Relaxed structures from a DFT study of CH3 adsorbed on Si-terminated CoSi2(111) precovered with 0.7 iPr-dad per nm²

They can include metastable forms and reference structures, such as a clean host or a free molecule. Learned potentials proposed many of the starting structures, and made any amorphous part.

A slab (C9Co48H19N2Si96), relaxed in rev-vdW-DF2 with the first 72 atoms held:
174
Lattice="13.1029 0 0 -6.5515 11.3475 0 0 0 27.5" pbc="T T F"
Si 4.368 0 6
Si 10.919 0 6
Si 1.092 1.891 6
Si 7.643 1.891 6
Si -2.184 3.783 6
Si 4.368 3.783 6
Si 1.092 5.674 6
Si 7.643 5.674 6
Si -2.184 7.565 6
Si 4.368 7.565 6
Si -5.46 9.456 6
Si 1.092 9.456 6
Co 2.184 0 6.772
Co 8.735 0 6.772
Co -1.092 1.891 6.772
Co 5.46 1.891 6.772
Co 2.184 3.783 6.772
Co 8.735 3.783 6.772
Co -1.092 5.674 6.772
Co 5.459 5.674 6.772
Co -4.368 7.565 6.772
Co 2.184 7.565 6.772
Co -1.092 9.456 6.772
Co 5.459 9.456 6.772
Si 0 0 7.544
Si 6.551 0 7.544
Si 3.276 1.891 7.544
Si 9.827 1.891 7.544
Si 0 3.783 7.544
Si 6.551 3.783 7.544
Si -3.276 5.674 7.544
Si 3.276 5.674 7.544
Si 0 7.565 7.544
Si 6.551 7.565 7.544
Si -3.276 9.456 7.544
Si 3.276 9.456 7.544
Si 2.184 0 9.088
Si 8.735 0 9.088
Si -1.092 1.891 9.088
Si 5.46 1.891 9.088
Si 2.184 3.783 9.088
Si 8.735 3.783 9.088
Si -1.092 5.674 9.088
Si 5.459 5.674 9.088
Si -4.368 7.565 9.088
Si 2.184 7.565 9.088
Si -1.092 9.456 9.088
Si 5.459 9.456 9.088
Co 0 0 9.861
Co 6.551 0 9.861
Co 3.276 1.891 9.861
Co 9.827 1.891 9.861
Co 0 3.783 9.861
Co 6.551 3.783 9.861
Co -3.276 5.674 9.861
Co 3.276 5.674 9.861
Co 0 7.565 9.861
Co 6.551 7.565 9.861
Co -3.276 9.456 9.861
Co 3.276 9.456 9.861
Si 4.368 0 10.633
Si 10.919 0 10.633
Si 1.092 1.891 10.633
Si 7.643 1.891 10.633
Si -2.184 3.783 10.633
Si 4.368 3.783 10.633
Si 1.092 5.674 10.633
Si 7.643 5.674 10.633
Si -2.184 7.565 10.633
Si 4.368 7.565 10.633
Si -5.46 9.456 10.633
Si 1.092 9.456 10.633
Si 3.284 1.882 12.188
Si 9.832 1.889 12.18
Si 0.002 3.779 12.164
Si 6.573 3.804 12.183
Si -3.269 5.696 12.182
Si 3.275 5.666 12.18
Si -0.022 7.568 12.186
Si 6.55 7.563 12.182
Si 3.249 9.448 12.184
Si -3.278 9.458 12.177
Si -6.544 11.333 12.187
Si -0.005 11.344 12.184
Co 1.093 1.889 12.937
Co 7.648 1.895 12.918
Co -2.185 3.786 12.935
Co 4.388 3.782 12.925
Co 1.092 5.673 12.931
Co 4.356 7.558 12.926
Co 4.365 11.335 12.92
Co 7.662 5.703 12.969
Co -2.2 7.596 13
Co 7.652 9.435 12.957
Co 1.061 9.451 12.96
Co -2.178 11.33 12.961
Si 8.729 -0.001 13.696
Si 5.468 1.892 13.701
Si 12.013 1.883 13.677
Si 2.19 3.779 13.675
Si 8.739 3.791 13.692
Si -1.092 5.675 13.652
Si 5.463 5.679 13.707
Si 2.171 7.561 13.707
Si 5.45 9.445 13.693
Si -4.367 11.341 13.702
Si -4.367 7.575 13.816
Si -1.094 9.464 13.807
Si 7.661 1.895 15.219
Si 4.387 3.787 15.229
Si 4.349 7.562 15.227
Si 4.362 11.34 15.224
Si 4.36 0.003 15.271
Si 1.079 1.913 15.265
Si -2.148 3.742 15.251
Si 1.094 5.652 15.252
Si 7.656 5.687 15.279
Si -2.208 7.61 15.308
Si 7.612 9.444 15.263
Si 1.068 9.459 15.273
Co -1.119 5.693 15.907
Co 2.169 0.008 15.996
Co 5.468 1.888 16
Co 12.006 1.863 15.96
Co 2.206 3.79 15.953
Co 8.739 3.775 15.986
Co 5.465 5.675 16.009
Co 2.186 7.565 16.014
Co 5.433 9.458 15.992
Co 2.196 11.338 15.996
Co -4.372 7.602 16.232
Co -1.087 9.488 16.202
Si 6.623 0.073 16.649
Si 3.274 1.915 16.637
Si 9.853 5.596 16.637
Si 0.035 7.509 16.627
Si 9.826 1.883 16.668
Si -0.001 3.796 16.738
Si 6.548 3.768 16.666
Si 3.283 5.673 16.68
Si 6.464 7.59 16.653
Si -3.368 9.529 16.733
Si 3.277 9.457 16.699
Si 6.541 11.342 16.671
N -3.726 6.645 18.066
N -2.238 9.462 18.144
H 4.366 0.189 18.35
H 7.507 5.76 18.337
C -0.026 3.814 18.644
C -2.579 7.075 18.804
C -1.965 8.269 18.84
H 0.5 2.926 19.027
H -1.068 3.796 19.003
H 0.476 4.723 19.01
C 8.305 6.131 19
C -2.159 10.675 19.037
H 9.245 4.175 19.236
H 7.433 8.118 19.235
H 0.019 10.507 19.231
H -4.314 10.743 19.347
H -2.125 6.3 19.43
H -1.09 8.325 19.493
C -0.865 10.751 19.843
C 8.775 4.954 19.856
C 7.754 7.266 19.855
C -3.388 10.74 19.941
H 5.812 0.433 20.209
H 7.899 4.503 20.346
H 6.882 6.912 20.424
H 3.189 0.318 20.536
H 9.474 5.262 20.648
H 8.511 7.624 20.569
H -3.413 9.885 20.635
H -0.88 10.085 20.719

A slab (C9Co48H19N2Si96), relaxed in rev-vdW-DF2 with the first 72 atoms held:
174
Lattice="13.1029 0 0 -6.5515 11.3475 0 0 0 27.5" pbc="T T F"
Si 4.368 0 6
Si 10.919 0 6
Si 1.092 1.891 6
Si 7.643 1.891 6
Si -2.184 3.783 6
Si 4.368 3.783 6
Si 1.092 5.674 6
Si 7.643 5.674 6
Si -2.184 7.565 6
Si 4.368 7.565 6
Si -5.46 9.456 6
Si 1.092 9.456 6
Co 2.184 0 6.772
Co 8.735 0 6.772
Co -1.092 1.891 6.772
Co 5.46 1.891 6.772
Co 2.184 3.783 6.772
Co 8.735 3.783 6.772
Co -1.092 5.674 6.772
Co 5.459 5.674 6.772
Co -4.368 7.565 6.772
Co 2.184 7.565 6.772
Co -1.092 9.456 6.772
Co 5.459 9.456 6.772
Si 0 0 7.544
Si 6.551 0 7.544
Si 3.276 1.891 7.544
Si 9.827 1.891 7.544
Si 0 3.783 7.544
Si 6.551 3.783 7.544
Si -3.276 5.674 7.544
Si 3.276 5.674 7.544
Si 0 7.565 7.544
Si 6.551 7.565 7.544
Si -3.276 9.456 7.544
Si 3.276 9.456 7.544
Si 2.184 0 9.088
Si 8.735 0 9.088
Si -1.092 1.891 9.088
Si 5.46 1.891 9.088
Si 2.184 3.783 9.088
Si 8.735 3.783 9.088
Si -1.092 5.674 9.088
Si 5.459 5.674 9.088
Si -4.368 7.565 9.088
Si 2.184 7.565 9.088
Si -1.092 9.456 9.088
Si 5.459 9.456 9.088
Co 0 0 9.861
Co 6.551 0 9.861
Co 3.276 1.891 9.861
Co 9.827 1.891 9.861
Co 0 3.783 9.861
Co 6.551 3.783 9.861
Co -3.276 5.674 9.861
Co 3.276 5.674 9.861
Co 0 7.565 9.861
Co 6.551 7.565 9.861
Co -3.276 9.456 9.861
Co 3.276 9.456 9.861
Si 4.368 0 10.633
Si 10.919 0 10.633
Si 1.092 1.891 10.633
Si 7.643 1.891 10.633
Si -2.184 3.783 10.633
Si 4.368 3.783 10.633
Si 1.092 5.674 10.633
Si 7.643 5.674 10.633
Si -2.184 7.565 10.633
Si 4.368 7.565 10.633
Si -5.46 9.456 10.633
Si 1.092 9.456 10.633
Si 6.557 0.02 12.185
Si 3.274 1.89 12.182
Si 9.809 1.893 12.188
Si -0.021 3.781 12.172
Si 6.566 3.777 12.179
Si 3.284 5.653 12.186
Si 9.825 5.672 12.184
Si 0 7.56 12.179
Si 6.561 7.554 12.187
Si 3.273 9.443 12.177
Si -3.267 9.488 12.182
Si 6.549 11.343 12.18
Co 1.083 1.887 12.934
Co 4.393 3.755 12.945
Co 1.094 5.67 12.945
Co -2.191 7.579 12.908
Co 4.366 7.555 12.929
Co -5.453 9.461 12.935
Co 1.089 9.452 12.926
Co 4.361 11.334 12.912
Co 4.379 0.033 12.973
Co 7.639 1.913 13.005
Co 10.891 3.781 12.965
Co 7.659 5.653 12.961
Si 2.184 0.005 13.716
Si 11.995 1.882 13.671
Si 2.183 3.771 13.661
Si -1.1 5.679 13.671
Si 5.466 5.667 13.695
Si -4.363 7.569 13.701
Si 2.189 7.558 13.709
Si 5.461 9.449 13.7
Si -1.089 9.465 13.687
Si 2.181 11.343 13.687
Si 5.47 1.897 13.817
Si 8.738 3.786 13.817
Si 4.366 3.769 15.246
Si -2.179 7.585 15.204
Si 4.364 7.571 15.238
Si 1.113 9.413 15.221
Si -5.462 9.465 15.242
Si 4.368 11.322 15.212
Si 4.385 0.016 15.284
Si 1.072 1.903 15.253
Si 7.638 1.912 15.318
Si 10.91 3.786 15.298
Si 1.091 5.676 15.276
Si 7.642 5.674 15.27
Co 12.004 1.873 15.945
Co 2.192 3.793 15.928
Co -1.088 5.688 15.942
Co 2.185 0.001 16.019
Co 5.457 5.681 15.989
Co -4.372 7.572 16
Co 2.194 7.563 16.025
Co -1.088 9.455 15.982
Co 5.457 9.456 16.008
Co 2.169 11.333 15.97
Co 5.477 1.927 16.232
Co 8.745 3.804 16.209
Si 9.875 1.822 16.635
Si 3.208 1.923 16.618
Si -3.207 5.753 16.626
Si 13.091 0.003 16.677
Si 6.465 3.861 16.741
Si 3.286 5.672 16.666
Si -0.013 7.567 16.67
Si 6.544 7.583 16.66
Si -3.271 9.44 16.666
Si 3.279 9.471 16.693
Si 0.031 11.258 16.669
Si 0.005 3.783 16.754
N 6.094 0.982 18.075
N 7.595 3.793 18.152
H 4.215 0.113 18.336
H 7.649 5.867 18.352
C 0.043 3.756 18.658
C 7.24 1.409 18.82
C 7.86 2.6 18.853
C 5.01 0.486 19.004
H 0.576 2.856 19.002
H -0.985 3.738 19.05
H 0.561 4.653 19.03
C 7.677 5.008 19.041
H 4.147 2.479 19.211
H 9.855 4.857 19.22
H -0.607 9.878 19.269
H 7.69 0.632 19.445
H 5.524 5.078 19.36
H 8.733 2.654 19.509
C 4.458 1.632 19.843
C 8.975 5.088 19.841
C -1.087 10.662 19.876
C 6.452 5.076 19.951
H 9.095 6.116 20.213
H 3.581 1.288 20.41
H -1.971 10.216 20.355
H 6.48 6.003 20.543
H 5.212 1.994 20.558
H 6.43 4.223 20.647
H 8.972 4.417 20.713
H -0.399 10.975 20.675

A slab (C9Co48H19N2Si96), relaxed in rev-vdW-DF2 with the first 72 atoms held:
174
Lattice="13.1029 0 0 -6.5515 11.3475 0 0 0 27.5" pbc="T T F"
Si 4.368 0 6
Si 10.919 0 6
Si 1.092 1.891 6
Si 7.643 1.891 6
Si -2.184 3.783 6
Si 4.368 3.783 6
Si 1.092 5.674 6
Si 7.643 5.674 6
Si -2.184 7.565 6
Si 4.368 7.565 6
Si -5.46 9.456 6
Si 1.092 9.456 6
Co 2.184 0 6.772
Co 8.735 0 6.772
Co -1.092 1.891 6.772
Co 5.46 1.891 6.772
Co 2.184 3.783 6.772
Co 8.735 3.783 6.772
Co -1.092 5.674 6.772
Co 5.459 5.674 6.772
Co -4.368 7.565 6.772
Co 2.184 7.565 6.772
Co -1.092 9.456 6.772
Co 5.459 9.456 6.772
Si 0 0 7.544
Si 6.551 0 7.544
Si 3.276 1.891 7.544
Si 9.827 1.891 7.544
Si 0 3.783 7.544
Si 6.551 3.783 7.544
Si -3.276 5.674 7.544
Si 3.276 5.674 7.544
Si 0 7.565 7.544
Si 6.551 7.565 7.544
Si -3.276 9.456 7.544
Si 3.276 9.456 7.544
Si 2.184 0 9.088
Si 8.735 0 9.088
Si -1.092 1.891 9.088
Si 5.46 1.891 9.088
Si 2.184 3.783 9.088
Si 8.735 3.783 9.088
Si -1.092 5.674 9.088
Si 5.459 5.674 9.088
Si -4.368 7.565 9.088
Si 2.184 7.565 9.088
Si -1.092 9.456 9.088
Si 5.459 9.456 9.088
Co 0 0 9.861
Co 6.551 0 9.861
Co 3.276 1.891 9.861
Co 9.827 1.891 9.861
Co 0 3.783 9.861
Co 6.551 3.783 9.861
Co -3.276 5.674 9.861
Co 3.276 5.674 9.861
Co 0 7.565 9.861
Co 6.551 7.565 9.861
Co -3.276 9.456 9.861
Co 3.276 9.456 9.861
Si 4.368 0 10.633
Si 10.919 0 10.633
Si 1.092 1.891 10.633
Si 7.643 1.891 10.633
Si -2.184 3.783 10.633
Si 4.368 3.783 10.633
Si 1.092 5.674 10.633
Si 7.643 5.674 10.633
Si -2.184 7.565 10.633
Si 4.368 7.565 10.633
Si -5.46 9.456 10.633
Si 1.092 9.456 10.633
Si 13.079 0 12.185
Si 3.285 1.877 12.186
Si 9.826 1.888 12.182
Si 0.002 3.781 12.165
Si 6.572 3.771 12.185
Si -3.26 5.698 12.184
Si 3.274 5.668 12.179
Si 0.005 7.583 12.184
Si 6.549 7.56 12.18
Si 3.249 9.449 12.185
Si -3.281 9.46 12.181
Si 0.004 11.342 12.181
Co 1.095 1.888 12.939
Co -2.185 3.788 12.926
Co 4.382 3.78 12.917
Co 1.088 5.676 12.94
Co 7.658 5.674 12.934
Co 4.361 7.557 12.924
Co 7.632 9.458 12.925
Co 4.331 11.334 12.946
Co 7.659 1.871 12.961
Co -2.173 7.601 12.963
Co 1.079 9.472 13.004
Co -2.175 11.325 12.953
Si 5.465 1.884 13.694
Si 12.003 1.888 13.66
Si 2.193 3.777 13.674
Si 8.742 3.784 13.707
Si -1.09 5.683 13.671
Si 5.466 5.671 13.7
Si -4.367 7.572 13.706
Si 2.181 7.563 13.7
Si 5.445 9.447 13.698
Si -4.375 11.34 13.695
Si -1.088 9.466 13.816
Si 2.178 11.345 13.804
Si -2.158 3.788 15.243
Si 4.387 3.793 15.222
Si 7.648 5.68 15.243
Si 4.373 7.545 15.228
Si 7.623 9.456 15.224
Si 1.093 1.916 15.266
Si 7.64 1.886 15.268
Si 1.108 5.619 15.257
Si -2.175 7.588 15.273
Si 1.077 9.472 15.316
Si -2.207 11.339 15.258
Si 4.335 11.328 15.256
Co 12.012 1.863 15.925
Co -1.094 5.679 15.947
Co 2.164 0.01 15.994
Co 5.456 1.897 15.987
Co 2.226 3.776 15.955
Co 8.736 3.779 16.007
Co 5.47 5.681 16.01
Co -4.371 7.57 16.007
Co 2.166 7.558 15.987
Co 5.458 9.442 16.003
Co 8.737 0.007 16.198
Co -1.092 9.496 16.229
Si 9.896 1.944 16.612
Si -3.272 5.668 16.647
Si -3.362 9.48 16.635
Si 6.461 0.077 16.735
Si 3.288 1.894 16.667
Si 0.005 3.765 16.746
Si 6.54 3.798 16.661
Si 3.284 5.678 16.669
Si 0.014 7.477 16.669
Si 6.555 7.567 16.704
Si 3.325 9.392 16.656
Si 6.544 11.339 16.661
N 7.596 0.005 18.144
N -0.485 8.565 18.069
H 7.686 2.078 18.334
H -2.381 7.738 18.339
C 0.079 3.623 18.646
C 0.668 8.976 18.813
C 1.3 10.16 18.847
H 0.54 2.657 18.904
C 7.706 1.222 19.027
C -1.584 8.113 19.002
H -0.937 3.664 19.067
H 0.692 4.433 19.069
H 9.882 1.015 19.197
H -2.402 10.132 19.162
H -0.697 6.152 19.317
H 5.557 1.326 19.361
H 1.108 8.193 19.439
H 2.173 10.207 19.503
C 9.012 1.282 19.817
C -2.116 9.29 19.811
C 6.489 1.316 19.945
C -1.16 6.956 19.904
H 9.159 2.313 20.172
H -2.056 6.54 20.39
H -3.007 8.977 20.376
H 6.536 2.249 20.528
H -1.359 9.647 20.526
H 6.46 0.471 20.65
H 8.995 0.626 20.7
H -0.469 7.271 20.699

A slab (C9Co48H19N2Si96), relaxed in rev-vdW-DF2 with the first 72 atoms held:
174
Lattice="13.1029 0 0 -6.5515 11.3475 0 0 0 27.5" pbc="T T F"
Si 4.368 0 6
Si 10.919 0 6
Si 1.092 1.891 6
Si 7.643 1.891 6
Si -2.184 3.783 6
Si 4.368 3.783 6
Si 1.092 5.674 6
Si 7.643 5.674 6
Si -2.184 7.565 6
Si 4.368 7.565 6
Si -5.46 9.456 6
Si 1.092 9.456 6
Co 2.184 0 6.772
Co 8.735 0 6.772
Co -1.092 1.891 6.772
Co 5.46 1.891 6.772
Co 2.184 3.783 6.772
Co 8.735 3.783 6.772
Co -1.092 5.674 6.772
Co 5.459 5.674 6.772
Co -4.368 7.565 6.772
Co 2.184 7.565 6.772
Co -1.092 9.456 6.772
Co 5.459 9.456 6.772
Si 0 0 7.544
Si 6.551 0 7.544
Si 3.276 1.891 7.544
Si 9.827 1.891 7.544
Si 0 3.783 7.544
Si 6.551 3.783 7.544
Si -3.276 5.674 7.544
Si 3.276 5.674 7.544
Si 0 7.565 7.544
Si 6.551 7.565 7.544
Si -3.276 9.456 7.544
Si 3.276 9.456 7.544
Si 2.184 0 9.088
Si 8.735 0 9.088
Si -1.092 1.891 9.088
Si 5.46 1.891 9.088
Si 2.184 3.783 9.088
Si 8.735 3.783 9.088
Si -1.092 5.674 9.088
Si 5.459 5.674 9.088
Si -4.368 7.565 9.088
Si 2.184 7.565 9.088
Si -1.092 9.456 9.088
Si 5.459 9.456 9.088
Co 0 0 9.861
Co 6.551 0 9.861
Co 3.276 1.891 9.861
Co 9.827 1.891 9.861
Co 0 3.783 9.861
Co 6.551 3.783 9.861
Co -3.276 5.674 9.861
Co 3.276 5.674 9.861
Co 0 7.565 9.861
Co 6.551 7.565 9.861
Co -3.276 9.456 9.861
Co 3.276 9.456 9.861
Si 4.368 0 10.633
Si 10.919 0 10.633
Si 1.092 1.891 10.633
Si 7.643 1.891 10.633
Si -2.184 3.783 10.633
Si 4.368 3.783 10.633
Si 1.092 5.674 10.633
Si 7.643 5.674 10.633
Si -2.184 7.565 10.633
Si 4.368 7.565 10.633
Si -5.46 9.456 10.633
Si 1.092 9.456 10.633
Si 6.556 0.001 12.179
Si 3.286 1.897 12.175
Si 9.838 1.871 12.172
Si 0.002 3.783 12.179
Si 6.564 3.799 12.185
Si -3.275 5.671 12.183
Si 3.281 5.689 12.187
Si -0.03 7.555 12.184
Si 6.547 7.579 12.179
Si -3.296 9.451 12.185
Si 3.279 9.454 12.183
Si 6.559 11.33 12.189
Co 4.372 0.003 12.924
Co 1.106 1.893 12.913
Co 7.645 1.895 12.944
Co -2.179 3.775 12.936
Co 4.377 3.786 12.93
Co 1.084 5.675 12.935
Co 7.653 5.708 12.947
Co 1.083 9.442 12.905
Co -2.218 7.558 12.971
Co 4.379 7.588 12.961
Co 7.629 9.441 13.004
Co 4.383 11.323 12.966
Si 2.189 0.001 13.686
Si -1.078 1.881 13.672
Si 5.463 1.901 13.712
Si 2.189 3.787 13.701
Si 8.743 3.786 13.666
Si -1.097 5.67 13.714
Si 5.462 5.683 13.699
Si 2.179 7.566 13.698
Si -1.101 9.455 13.683
Si 2.182 11.336 13.669
Si 8.726 7.571 13.815
Si 5.458 9.456 13.817
Si 4.394 0.038 15.219
Si 1.115 1.903 15.213
Si 4.363 3.775 15.238
Si 1.086 5.667 15.243
Si 7.656 5.675 15.248
Si 1.072 9.451 15.203
Si 7.64 1.888 15.273
Si 10.917 3.758 15.255
Si -2.206 7.57 15.282
Si 4.369 7.563 15.269
Si 7.629 9.44 15.316
Si 4.374 11.338 15.299
Co -1.072 1.894 15.946
Co 8.72 3.78 15.935
Co 2.17 11.344 15.94
Co 5.454 1.898 16.028
Co 2.184 3.777 16.01
Co -1.095 5.673 16.018
Co 5.452 5.665 15.992
Co 2.179 7.558 15.998
Co -1.094 9.458 15.977
Co -4.35 11.339 15.969
Co 8.695 7.559 16.231
Co 5.438 9.451 16.211
Si 0.037 0.077 16.636
Si 9.835 5.596 16.621
Si 3.176 9.476 16.622
Si 3.262 1.886 16.695
Si 0.002 3.772 16.678
Si 6.547 3.79 16.671
Si 3.263 5.657 16.66
Si 6.527 7.449 16.74
Si 0.012 7.577 16.662
Si -3.213 9.527 16.668
Si 0.006 11.333 16.667
Si 9.827 1.894 16.757
N -3.901 8.567 18.074
N 6.02 8.464 18.151
H -2.205 7.379 18.337
H 4.198 7.47 18.353
C 9.839 1.934 18.661
C -4.842 9.349 18.818
C 6.92 9.291 18.851
H 10.378 1.055 19.048
H 8.805 1.923 19.038
H 10.346 2.848 19.006
C -2.926 7.88 19.003
C 4.927 7.927 19.041
H 8.891 6.129 19.212
H 3.966 9.887 19.215
H -1.708 9.672 19.267
H 5.947 6.03 19.362
H -4.393 10.128 19.44
H 6.436 10.022 19.505
C -3.64 6.828 19.844
C 4.207 9.012 19.839
C -2.142 8.864 19.874
C 5.484 6.836 19.952
H 3.257 8.601 20.212
H -2.902 6.246 20.415
H -1.311 8.325 20.353
H 4.669 6.397 20.546
H 6.234 7.246 20.645
H 8.767 7.299 20.555
H -2.758 9.3 20.674
H 4.789 9.349 20.71
